Q: What does r2SCAN+rVV10 give for the reaction Zr* + 4 F* + 2 SiBr4(g) → Zr vacancy + ZrF2Br2(g) + 2 SiFBr3(g) at a top Zr atom (originally bonded to 6 F) on amorphous ZrF₄ (surface area of 1.39 nm² per cell) (remark: this method missed its lab check on which materials etch; one site of one small amorphous model)?
A: The energy change of the overall reaction per etched atom is 2.23 eV.

Task: estimate the HSE06-D3(BJ)//r2SCAN+rVV10 result for the reaction Hf* + 4 F* + 4 Sn(acac)2(g) → Hf vacancy + Hf(acac)4(g) + 4 SnF(acac)(g) at a top Hf atom (originally bonded to 6 F) on HfF4(-111) (1.78 nm² cell) (remark: r2SCAN+rVV10 missed its lab check on which materials etch).
Answer: energy change of the overall reaction per etched atom 1.94 eV

Q: What does rev-vdW-DF2//r2SCAN+rVV10 give for the etch reaction LiF(s) + PEt3(g) → LiF(PEt3)(g) of bulk LiF in Fm-3m (remark: only r2SCAN+rVV10 has a lab check's verdict)?
A: The energy change of the overall reaction per etched atom is 1.99 eV.

Task: estimate the rev-vdW-DF2//r2SCAN+rVV10 result for the reaction Ni* + 2 Cl* + CH3OH(g) → NiCl(OCH3)(g) + HCl(g) at the added Ni atom (originally bonded to 4 Cl) on NiCl₂(10-14) with one added NiCl₂ unit (surface area of 1.44 nm² per cell) (remark: r2SCAN+rVV10 missed its lab check on which materials etch; its electronic state is in doubt).
Answer: energy change of the overall reaction per etched atom 1.47 eV

Q: What does rev-vdW-DF2//r2SCAN+rVV10 give for the etch reaction NiF2(s) + TMEDA(g) → NiF2(TMEDA)(g) (TMEDA = tetramethylethylenediamine) of periodic bulk crystal of NiF₂ in P42/mnm (remark: only r2SCAN+rVV10 has a lab check's verdict; another spin state is close in energy)?
A: The energy change of the overall reaction per etched atom is 0.60 eV.

Q: What does r2SCAN+rVV10 give for the reaction Ti* + 4 F* + H(Me2amd)(g) → Ti vacancy + TiF3(Me2amd)(g) + HF(g) (Me2amd = N,N'-dimethylacetamidinate) at a top Ti atom (originally bonded to 4 O and 2 F) on fluorinated anatase TiO₂ (101) slab with 10.3 F atoms per square nanometre (surface area of 1.16 nm² per cell) (remark: this method missed its lab check on which materials etch)?
A: The energy change of the overall reaction per etched atom is 3.98 eV.

Q: What does rev-vdW-DF2//r2SCAN+rVV10 give for the reaction Hf* + 4 F* + 2 PEt3(g) → Hf vacancy + HfF4(PEt3)2(g) at a top Hf atom (originally bonded to 6 F; already out on the surface, 6.3 Å from its lattice site) on fluorinated m-HfO₂(-111) with 18.3 F/nm² (rebuilt surface structure, A_cell = 1.31 nm²) (remark: not checked against measurements; the surface has many rebuilt forms, and lower ones may exist; the surface is metastable, as it has a lower form)?
A: The energy change of the overall reaction per etched atom is 0.36 eV.

Q: What does RPBE//r2SCAN+rVV10 give for the reaction Ag* + Cl* + THF(g) → Ag vacancy + AgCl(THF)(g) at a top Ag atom (originally bonded to 4 Cl) on AgCl (100) surface (surface area of 1.81 nm² per cell) (remark: not checked against measurements; the whole slab distorted, so it may not be the real surface)?
A: The energy change of the overall reaction per etched atom is 0.30 eV.